At the r²SCAN+rVV10 level, an O atom (bonded to 3 Ir of the surface) of adsorbed atomic O on Ir(111)-(2×2) with 0.25 ML of O in fcc sites (coverage 0.98 per nm²) shows a shortest O–Ir bond length to the surface of 2.01 Å, a length of the longest bond from oxygen to surface iridium of 2.04 Å and a vertical distance above the highest heavy atom of the adsorbate-free surface of 0.1 Å.